Simulation summary

At the rev-vdW-DF2//r2SCAN+rVV10 level, the reaction SiH3(g) + H* → SiH4(g) (abstraction by a radical) at a surface Si atom on Si(110) surface covered with adsorbed hydrogen (surface supercell of 1.25 nm²) (remark: not checked against measurements; the surface has already gained unpaired spins) shows an energy of adsorption before reaction, with negative values for bound states of -0.34 eV.

At the RPBE//r2SCAN+rVV10 level, the reaction BH3(g) → BH2* + H* (dissociative adsorption) at the two atoms of one dimer (bare Si and bare Si) on clean Si0.75Ge0.25(001)-(2×1) surface of a layer commensurate with the silicon lattice (−1.0% in-plane strain) (surface supercell of 2.36 nm²) (remark: not checked against measurements; one random arrangement of the alloy) shows an energy of adsorption before reaction, with negative values for bound states of -1.60 eV and an E_rxn (product vs. separated reactants) of -1.55 eV.